{"formula": "Sr4Ti4O11", "sg": "Amm2", "xc": "r2SCAN+U", "average Bader charge of Sr [e]": 1.61, "average Bader charge of Ti [e]": 2.15, "average Bader charge of O [e]": -1.36}
{"formula": "Fe-1212 (Sr2YCu2FeO7)", "sg": "Ima2, no. 46", "xc": "r2SCAN+U", "average Bader charge of Sr [e]": 1.61, "average Bader charge of Y [e]": 2.24, "average Bader charge of Cu [e]": 1.10, "average Bader charge of Fe [e]": 1.73, "average Bader charge of O [e]": -1.34}
{"formula": "tetragonal Pd5 Sc4 Y1", "sg": "P4/mmm, no. 123", "xc": "DFT-r2SCAN", "average Bader charge of Y [e]": 1.62, "average Bader charge of Sc [e]": 1.60, "average Bader charge of Pd [e]": -1.60}
{"formula": "monoclinic Ca2 Ir1 O6 Ti1", "sg": "P2_1/c, no. 14", "xc": "DFT-r2SCAN", "average Bader charge of Ca [e]": 1.61, "average Bader charge of Ti [e]": 2.30, "average Bader charge of Ir [e]": 1.79, "average Bader charge of O [e]": -1.22}
{"formula": "hexagonal Cd1 Cu1 Sm1", "sg": "P-62m, no. 189", "xc": "DFT-r2SCAN", "average Bader charge of Sm [e]": 1.42, "average Bader charge of Cu [e]": -0.91, "average Bader charge of Cd [e]": -0.51}
{"formula": "orthorhombic C4 Sc3 Zn1", "sg": "Immm, no. 71", "xc": "DFT-r2SCAN", "average Bader charge of Sc [e]": 1.64, "average Bader charge of Zn [e]": 0.19, "average Bader charge of C [e]": -1.28}
{"formula": "orthorhombic Al8 Ir2 Mn1", "sg": "Immm, no. 71", "xc": "DFT-r2SCAN", "average Bader charge of Mn [e]": -0.98, "average Bader charge of Ir [e]": -5.20, "average Bader charge of Al [e]": 1.42}
{"formula": "rhombohedral Hf1 La3 Rb3 S8", "sg": "R-3m, no. 166", "xc": "r2SCAN+rVV10", "average Bader charge of Rb [e]": 0.81, "average Bader charge of La [e]": 1.92, "average Bader charge of Hf [e]": 2.28, "average Bader charge of S [e]": -1.31}
{"formula": "trigonal Cu2 La1 Sc1 Sn2", "sg": "P-3m1, no. 164", "xc": "DFT-r2SCAN", "average Bader charge of La [e]": 1.46, "average Bader charge of Sc [e]": 1.52, "average Bader charge of Cu [e]": -0.55, "average Bader charge of Sn [e]": -0.95}
{"formula": "SrY2Mg3", "sg": "P4/mmm", "xc": "DFT-r2SCAN", "average Bader charge of Sr [e]": 1.13, "average Bader charge of Y [e]": 0.97, "average Bader charge of Mg [e]": -1.02}
{"formula": "monoclinic Li1 O5 Si1 Ta1", "sg": "C2/c, no. 15", "xc": "DFT-r2SCAN", "average Bader charge of Li [e]": 0.91, "average Bader charge of Ta [e]": 3.13, "average Bader charge of Si [e]": 3.33, "average Bader charge of O [e]": -1.48}
{"formula": "monoclinic Hg1 K2 Np3 O12", "sg": "C2/m, no. 12", "xc": "DFT-r2SCAN", "average Bader charge of K [e]": 0.92, "average Bader charge of Hg [e]": 1.09, "average Bader charge of Np [e]": 2.93, "average Bader charge of O [e]": -0.98}
{"formula": "rhombohedral Cr1 In2 S6 Y1", "sg": "R3, no. 146", "xc": "DFT-r2SCAN", "average Bader charge of Y [e]": 2.05, "average Bader charge of In [e]": 1.43, "average Bader charge of Cr [e]": 1.46, "average Bader charge of S [e]": -1.06}
{"formula": "monoclinic C5H7Br3N2", "sg": "P2_1/c, no. 14", "xc": "r2SCAN+rVV10", "average Bader charge of C [e]": 0.44, "average Bader charge of H [e]": 0.14, "average Bader charge of N [e]": -1.32, "average Bader charge of Br [e]": -0.19}
{"formula": "trigonal Sb1 Sn6 Ti10", "sg": "P-31m, no. 162", "xc": "DFT-r2SCAN", "average Bader charge of Ti [e]": 1.06, "average Bader charge of Sn [e]": -1.54, "average Bader charge of Sb [e]": -1.38}
{"formula": "TbZnB5O10", "sg": "P21/c", "xc": "DFT-r2SCAN", "average Bader charge of Tb [e]": 2.31, "average Bader charge of Zn [e]": 1.42, "average Bader charge of B [e]": 2.43, "average Bader charge of O [e]": -1.59}
{"formula": "orthorhombic Cd1 Cs1 S3 Y1", "sg": "Cmcm, no. 63", "xc": "r2SCAN+rVV10", "average Bader charge of Cs [e]": 0.83, "average Bader charge of Y [e]": 2.04, "average Bader charge of Cd [e]": 0.77, "average Bader charge of S [e]": -1.21}
{"formula": "monoclinic K2 Mg1 Mo4 O16 Zr1", "sg": "C2/m, no. 12", "xc": "DFT-r2SCAN", "average Bader charge of K [e]": 0.89, "average Bader charge of Mg [e]": 1.79, "average Bader charge of Zr [e]": 2.77, "average Bader charge of Mo [e]": 2.74, "average Bader charge of O [e]": -1.08}
{"formula": "orthorhombic Hf1 Ni10 Y1", "sg": "Pmmm, no. 47", "xc": "DFT-r2SCAN", "average Bader charge of Y [e]": 1.73, "average Bader charge of Hf [e]": 1.81, "average Bader charge of Ni [e]": -0.35}
{"formula": "trigonal Mg7 Sc2", "sg": "P-31m, no. 162", "xc": "DFT-r2SCAN", "average Bader charge of Sc [e]": 0.55, "average Bader charge of Mg [e]": -0.16}
{"formula": "hexagonal Ga4 Zr5", "sg": "P6_3/mcm, no. 193", "xc": "DFT-r2SCAN", "average Bader charge of Zr [e]": 1.10, "average Bader charge of Ga [e]": -1.38}
{"formula": "C15 Laves phase CeMg2", "xc": "DFT-r2SCAN", "average Bader charge of Ce [e]": 0.75, "average Bader charge of Mg [e]": -0.38}
{"formula": "Mg2PtO4", "sg": "Imma", "xc": "DFT-r2SCAN", "average Bader charge of Mg [e]": 1.75, "average Bader charge of Pt [e]": 1.56, "average Bader charge of O [e]": -1.27}
{"formula": "tetragonal In1 Ru3 Y4", "sg": "P4/mmm, no. 123", "xc": "DFT-r2SCAN", "average Bader charge of Y [e]": 1.52, "average Bader charge of Ru [e]": -1.69, "average Bader charge of In [e]": -1.00}